Simulation summary

r2SCAN+rVV10 with HSE06 band edges predicts that F replacing O in germanous oxide (GeO) in Pca2_1 has a unpaired electrons (charge +1) of 0.00, a unpaired electrons (charge 0) of 1 and a unpaired electrons (charge -1) of 0.00. DFT-r2SCAN predicts that In replacing Zn paired with Ga replacing Zn in zinc monoxide (ZnO) has a binding energy (positive if they attract) (Ga_Zn(+1) + In_Zn(+1) → Ga_Zn–In_Zn(+2)) of -0.47 eV. DFT-r2SCAN predicts that the ordered Ga0.5Al0.5P(01-18) surface in R3m (terminated by GaAlP2 over GaAlP2) has a mean surface energy of 0.98 J/m², an empty surface states below conduction bottom of 0.44 eV and a mean tensile surface stress averaged over directions of 0.6 N/m. DFT-HSE06 predicts that the K2Na(NH2)3(100) surface in P4_2/m (terminated by Na over 2 H (out of NaNH2), 2 H, 3 N, 2 H and 4 K, from the bulk band edges) has an electron affinity of 1.37 eV. DFT-r2SCAN gives a randomly substituted solid solution of BaxSr1−xMoO4 (x = 0.1) in I4_1/a a mean nearest neighbour distances (Ba–O) of 2.71 Å and a mean nearest neighbour distances (Sr–O) of 2.61 Å. DFT-r2SCAN gives the (311) surface of CmPt2 in Fd-3m (ending in half a plane of Pt over Cm) an outer atoms move out from slab middle (Pt) of -0.42 Å. r2SCAN with HSE06 band edges predicts that F replacing O in lanthanum(III) selenite (La2(SeO3)3) in Pnma (site 4c at 0.16 0.25 0.07, in the growth that favours it most) has a formation energy with Fermi level in mid gap of 1.09 eV. r2SCAN with HSE06 band edges predicts that Si on V's site in AlVO4 in I-4 (remark: further charges may be stable) has a transition level above valence band (0/-1) of 2.44 eV and a transition level below conduction band (0/-1) of 2.58 eV. r2SCAN+U predicts that the SrCo2(PO4)2(001) surface in P-1 (terminated by Sr over O) has a calculated gap at face of 3.33 eV. DFT-r2SCAN gives the ordered ScTe0.5Se0.5(01-15) surface in R3m (terminated by Sc over ScSe and, on the other side, terminated by Te over ScSe) a mean surface energy of 0.61 J/m² and a mean tensile surface stress averaged over directions of 1.7 N/m. DD-RSH-CAM gives interstitial H in Ba2GeAs2 in P2_1/c a transition level above valence band (+1/0) of 0.54 eV, a transition level below conduction band (+1/0) of 0.46 eV, a transition level above valence band (0/-1) of 0.68 eV and a transition level below conduction band (0/-1) of 0.31 eV. DFT-r2SCAN gives dilute Sc replacing Mn in AlB2-type manganese diboride a heat of solution at saturation of 1.12 eV and a change of volume of 6.0 Å³ per solute atom. r2SCAN+rVV10 predicts that LiSrTeI in R-3m has an exfoliation energy of 10.4 meV/Å², an exfoliation energy of 25 meV/atom and a layer ionisation energy of 6.33 eV. DFT-HSE06 gives the C16H20Cl2FeMnN6O2(10-1) surface in P-1 (terminated by 3 H over H, from the bulk band edges) an ionization energy of 5.47 eV. r2SCAN+rVV10 with HSE06 band edges predicts that the Pt self-interstitial in Rb2Pt3S4 in Fmmm has a transition level above valence band (+2/+1) of 0.20 eV, a transition level below conduction band (+2/+1) of 2.17 eV, a transition level above valence band (+1/0) of 0.61 eV and a transition level below conduction band (+1/0) of 1.76 eV. r2SCAN with HSE06 band edges gives interstitial Ru in diamond cubic Si in Fd-3m a zero phonon line (electron capture at charge +1) of 0.88 eV, a relaxation energy (electron capture at charge +1) of 0.05 eV, an emission peak if radiative (electron capture at charge +1) of 0.82 eV and an emission width at 300 K (electron capture at charge +1) of 0.12 eV.